Q: What does r²SCAN+SOC give for a neutral Pd vacancy (next to 4 Pd and 8 Pt) in Pt2Pd3 in I4/mmm, #139 (supercell size: 25 atoms, chemical potential limit: Pd-rich) (remark: doubtful: it includes the strain energy of another functional's geometry)?
A: The formation energy is 1.1 eV.

Q: What does r²SCAN+SOC give for a neutral Sn-on-Ge antisite in GeSi2C2Sn in P63mc, #186 (vs. pure elements, 36 atoms/cell) (remark: doubtful: it includes the strain energy of another functional's geometry)?
A: The formation energy is 1.7 eV.